PBE run on TiSi (Cmmm), (010) surface, 8.3 Å film finished: density of states within about 0.2 eV of the Fermi level = 0.827 states/eV per atom
PBE run on K2Ge2CS (P3m1) finished: density of states within about 0.2 eV of the Fermi level = 0.704 states/eV per atom
LDA run on VWSi4(110) slab (C2/m), film thickness 8.8 Å finished: density of states within about 0.2 eV of the Fermi level = 0.585 states/eV per atom
AM05 run on orthorhombic nickel monosilicide(001) slab (Pnma), film thickness 11.2 Å finished: density of states within about 0.2 eV of the Fermi level = 0.387 states/eV per atom
PBE run on ZnSnTe3 (R3m) finished: density of states within about 0.2 eV of the Fermi level = 0.428 states/eV per atom
PBE run on YNi, thin (001)-oriented layer, thickness t ≈ 11 Å finished: density of states within about 0.2 eV of the Fermi level = 0.638 states/eV per atom
PBE run on B2 rhodium aluminide (Pm-3m) finished: density of states within about 0.2 eV of the Fermi level = 0.287 states/eV per atom, mean Fermi velocity = 5.500 10⁵ m/s
WC run on fcc nickel(001) slab, film thickness 10.4 Å finished: density of states within about 0.2 eV of the Fermi level = 1.633 states/eV per atom, spin polarisation near the Fermi level = -78.96 %, largest spin moment on one atom = 0.742 μB
PBEsol run on AlCu(11-20) slab (P-6m2), film thickness 9.7 Å finished: density of states within about 0.2 eV of the Fermi level = 0.293 states/eV per atom
PBEsol run on SrFe2As2 (Sr-122) (I4/mmm) finished: density of states within about 0.2 eV of the Fermi level = 0.579 states/eV per atom
PBE run on BaSrPt2Sb6(110) slab (Amm2), film thickness 10.6 Å (remark: doubtful) finished: density of states within about 0.2 eV of the Fermi level = 0.464 states/eV per atom
PBEsol run on Ti2C (Fd-3m), (001) surface, 4.3 Å film finished: density of states within about 0.2 eV of the Fermi level = 0.628 states/eV per atom